Calculated properties

1. rutile tungsten dioxide: DFT (LDA) density of states within about 0.2 eV of the Fermi level 0.250 states/eV per atom, shear modulus (Hill average) 159.2 GPa, Young's modulus (Hill average) 411.7 GPa, elastic constant C11 474.5 GPa, elastic constant C12 371.1 GPa, elastic constant C13 184.7 GPa